Calculated properties

compound; system; method; remark; ⁷¹Ga quadrupole coupling constant (C_Q) [MHz]
amorphous In-Ga oxide (In:Ga = 1:5); "Ga atom (bonded to 4 O; 3.30 Å from the defect) at interstitial H (charge +1; as a hydroxyl; nearest metals Ga at 2.3 Å, In at 2.6 Å, Ga at 2.7 Å, In at 2.9 Å and In at 2.9 Å)"; LAK on r²SCAN geometries; "such values missed their lab check; a learned potential made the glass; the sign means little, as η is near 1"; 17.3
a-Ga-Zn-O (cation ratio Ga:Zn = 5:1); "Ga atom (bonded to 4 O; 2.53 Å from the defect) at interstitial H (charge +1; as a hydroxyl; nearest metals Ga at 2.5 Å, Ga at 2.6 Å, Ga at 3.1 Å, Ga at 3.4 Å and Ga at 3.5 Å)"; LAK on r²SCAN geometries; "such values missed their lab check; a learned potential made the glass"; -18.8